We ran r2SCAN+rVV10 on the reaction Hf(acac)* + Hacac(g) → Hf(acac)2* + H* (on O) at a top Hf atom (originally bonded to 5 O) on clean a-HfO$_2$ (1.19 nm^2 surface supercell) (remark: not checked against measurements; a state may be metastable; crowded by its periodic images; one patch of a glass that a learned potential made) and found that its reaction energy of the ligand's uptake is -1.61 eV.
We ran HSE06-D3(BJ)//r2SCAN+rVV10 on the reaction Al(C2H5)* + F* + C2H6(g) → Al(C2H5)2* + HF(g) at a top Al atom (originally bonded to 3 F and 3 O) on fluorinated α-Al2O3(0001), with 10.2 F per nm² (in a rebuilt form of the surface, 1.37 nm² cell) (remark: not checked against measurements; a state may be metastable; the starting site has a lower form; the surface has many rebuilt forms, and lower ones may exist) and found that its reaction energy of the ligand's uptake is 2.87 eV.